First-principles data

## CuS8Ti4 (F-43m, #216)
DFT (r2SCAN) results
remark: metallic, and in good metals electrons carry most of the heat
Wiedemann–Franz estimate of κe at T = 300 K: 5.6 W/mK
bulk/shear modulus ratio: 2.06
longitudinal elastic wave velocity (vl): 5.95 km s⁻¹
transverse speed of sound: 3.23 km s⁻¹
Debye velocity: 3.61 km s⁻¹
characteristic Debye temperature Θ: 404 K
lower limit of lattice thermal conductivity: 0.98 W/mK

## NiPd4Zn5 (P4/mmm, #123)
DFT (r2SCAN) results
imaginary part of the interband dielectric function at 0.5 eV: 42
imaginary part of the interband dielectric function at 0.75 eV: 21
imaginary part of the interband dielectric function at 1 eV: 13
imaginary part of the interband dielectric function at 1.25 eV: 12
imaginary part of the interband dielectric function at 1.5 eV: 12
imaginary part of the interband dielectric function at 2 eV: 10

## Al2Mg2Pt3 (R-3m, #166)
DFT (r2SCAN) results
imaginary part of the interband dielectric function at 3 eV: 8.2
imaginary part of the interband dielectric function at 5 eV: 5.6

## La6P2STe3 (C2/m, #12)
r2SCAN+rVV10 results
unscreened plasma frequency: 2.85 eV
rms Fermi velocity ⟨v_F²⟩^(1/2): 4.69 ×10⁵ m/s
interconnect figure of merit ρλ: 29.9 ×10⁻¹⁶ Ω m²
lowest plasma frequency ωp: 2.21 eV
highest plasma frequency ωp in any direction: 3.20 eV
ρ × λ (best axis): 25.0 ×10⁻¹⁶ Ω m²